DFT results

Cs₄RhO₄ (C2/m, monoclinic) was studied in r²SCAN (remark: doubtful), where its directional harmonic mean hole mass ⟨1/m_h*⟩⁻¹ equals 2.731 m_e.